low quartz (SiO₂), pair made of the copper interstitial and gallium substituting for silicon, charge +1, spin 1/2, about C1 symmetry, nucleus: O with 2 Si at 1.63 to 1.64 Å, 2.67 Å from the atom with the most spin
functional: r²SCAN on HSE06 geometries
quadrupole coupling eQVzz/h of ¹⁷O: -4.73 MHz
net spin on the atom (in its Voronoi cell): 0.016 electrons

rutile SnO₂, nickel substituting for tin, charge +1, spin 1/2, about C2v symmetry, nucleus: O with 1 Ni at 1.91 Å and 2 Sn at 2.09 to 2.11 Å, 2.66 Å from the atom with the most spin, mean of 4 alike
functional: r²SCAN on HSE06 geometries
quadrupole coupling eQVzz/h of ¹⁷O: 8.15 MHz
net spin on the atom (in its Voronoi cell): 0.040 electrons

sapphire (Al₂O₃), pair made of silicon substituting for aluminum and gallium substituting for aluminum, charge 0, spin 1/2, about C3 symmetry, nucleus: O with 3 Al at 1.81 to 1.91 Å and 1 Ga at 1.96 Å, 1.96 Å from the atom with the most spin, mean of 3 alike
functional: r²SCAN on HSE06 geometries
remark: this charge is never the stable one
quadrupole coupling eQVzz/h of ¹⁷O: 1.72 MHz
net spin on the atom (in its Voronoi cell): 0.112 electrons

tetragonal SrTiO₃, iridium substituting for titanium, charge +1, spin 1, about C1 symmetry, nucleus: O with 1 Ti at 1.94 Å, 1 Ir at 1.98 Å and 2 Sr at 2.72 to 2.74 Å, 1.98 Å from the atom with the most spin
functional: r²SCAN on HSE06 geometries
remark: some of the distortion may be the host's own
quadrupole coupling eQVzz/h of ¹⁷O: -5.21 MHz
net spin on the atom (in its Voronoi cell): 0.048 electrons

monoclinic HfO2 (P21/c), Pb on Hf's site, charge -1, spin 1/2, about C1 symmetry, nucleus: O with 3 Hf at 2.12 to 2.21 Å and 1 Pb at 2.40 Å, 2.4 Å from the atom with the most spin
functional: r²SCAN on HSE06 geometries
remark: this charge is never the stable one
quadrupole coupling eQVzz/h of ¹⁷O: -0.74 MHz
net spin on the atom (in its Voronoi cell): 0.067 electrons

HfZrO4 (Pc), Ta on Hf's site, polar orthorhombic phase, Hf and Zr in alternate (001) planes, charge -2, spin 1/2, about C1 symmetry, nucleus: O with 1 Hf at 2.06 Å, 2 Zr at 2.07 to 2.51 Å and 1 Ta at 2.10 Å, 2.1 Å from the atom with the most spin
functional: r²SCAN on HSE06 geometries
remark: this charge is never the stable one
quadrupole coupling eQVzz/h of ¹⁷O: -1.33 MHz
net spin on the atom (in its Voronoi cell): 0.053 electrons

ZrSiO4 (I41/amd), vacancy of O next to a vacancy of O, charge -1, spin 1/2, about C2 symmetry, nucleus: O with 1 Si at 1.62 Å and 2 Zr at 2.13 to 2.26 Å, 3.96 Å from the atom with the most spin, mean of 2 alike
functional: DD-PBE0 on HSE06 geometries
remark: this charge is never the stable one; the sign means little, as η is near 1
quadrupole coupling eQVzz/h of ¹⁷O: -2.73 MHz

B1 MgO, pair made of the hydrogen interstitial and nitrogen substituting for oxygen, charge -1, spin 1/2, about Cs symmetry, nucleus: O with 1 H at 1.91 Å and 6 Mg at 2.02 to 2.26 Å, 1.91 Å from the atom with the most spin, mean of 2 alike
functional: PBEsol on HSE06 geometries
remark: this charge is never the stable one; the sign means little, as η is near 1
quadrupole coupling eQVzz/h of ¹⁷O: 0.69 MHz

cubic Y₂O₃, pair made of hafnium substituting for yttrium and germanium substituting for yttrium, charge -1, spin 1/2, on the Y site with 6 O at a mean 2.28 Å and the Y site with 6 O at a mean 2.28 Å, about C1 symmetry, nucleus: O with 3 Y at 2.14 to 2.21 Å, 3.39 Å from the atom with the most spin
functional: r²SCAN on HSE06 geometries
remark: the sign means little, as η is near 1
quadrupole coupling eQVzz/h of ¹⁷O: 1.40 MHz

monoclinic ZrO₂ (P2₁/c), iridium substituting for zirconium, charge +3, spin 2, about C1 symmetry, nucleus: O with 3 Zr at 2.17 to 2.24 Å, 2.92 Å from the atom with the most spin
functional: r²SCAN on HSE06 geometries
quadrupole coupling eQVzz/h of ¹⁷O: -11.6 MHz
net spin on the atom (in its Voronoi cell): 0.726 electrons

rutile GeO2 (P42/mnm), Al on Ge's site next to Al on Ge's site, charge 0, spin 1, about Cs symmetry, nucleus: O with 1 Al at 1.98 Å and 2 Ge at 1.98 to 2.04 Å, 2.86 Å from the atom with the most spin
functional: r²SCAN on HSE06 geometries
quadrupole coupling eQVzz/h of ¹⁷O: -5.34 MHz
net spin on the atom (in its Voronoi cell): 0.546 electrons

zircon-type HfSiO₄, pair made of fluorine substituting for oxygen and aluminum substituting for silicon, charge -1, spin 1/2, about Cs symmetry, nucleus: O with 1 Si at 1.63 Å and 2 Hf at 2.11 to 2.25 Å, 4.35 Å from the atom with the most spin, mean of 2 alike
functional: r²SCAN on HSE06 geometries
remark: this charge is never the stable one; the sign means little, as η is near 1
quadrupole coupling eQVzz/h of ¹⁷O: -2.65 MHz

wurtzite ZnO (P6₃mc), sulfur substituting for oxygen, charge +1, spin 1/2, about C1 symmetry, nucleus: O with 4 Zn at 1.94 to 1.99 Å, 3.28 Å from the atom with the most spin
functional: PBEsol on HSE06 geometries
remark: this charge is never the stable one; not fully relaxed; probably depends on the cell's size; sensitive to the k-mesh; the sign means little, as η is near 1
quadrupole coupling eQVzz/h of ¹⁷O: 0.95 MHz

beta-Ga2O3 (C2/m), Fe on Ga's site next to Mg on Ga's site, charge 0, spin 2, on the Ga site with 6 O at a mean 2.00 Å and the Ga site with 6 O at a mean 2.00 Å, about C1 symmetry, nucleus: O with 2 Ga at 1.87 to 1.99 Å and 1 Fe at 1.89 Å, 1.89 Å from the atom with the most spin
functional: r²SCAN on HSE06 geometries
quadrupole coupling eQVzz/h of ¹⁷O: 5.01 MHz
net spin on the atom (in its Voronoi cell): 0.077 electrons

rutile (TiO₂), cobalt substituting for titanium, charge +1, spin 1, about C1 symmetry, nucleus: O with 3 Ti at 1.90 to 2.02 Å, 2.83 Å from the atom with the most spin
functional: PBEsol on HSE06 geometries
remark: this charge is never the stable one; the sign means little, as η is near 1
quadrupole coupling eQVzz/h of ¹⁷O: 1.02 MHz

hexagonal La₂O₃ (P3̄m1), pair made of a vacancy on the oxygen sublattice and silicon substituting for lanthanum, charge 0, spin 1/2, on the O site with 4 La at a mean 2.39 Å, about Cs symmetry, nucleus: O with 4 La at 2.36 to 2.41 Å, 4.66 Å from the atom with the most spin
functional: PBEsol on HSE06 geometries
remark: this charge is never the stable one; the sign means little, as η is near 1
quadrupole coupling eQVzz/h of ¹⁷O: -0.60 MHz